Ba3Ti2O7 (Ruddlesden-Popper), stress-free; r2SCAN+rVV10 (remark: not checked against measurements); energy relative to 2 perovskite BaTiO3 + 1 rock-salt BaO: -377.2 meV per formula unit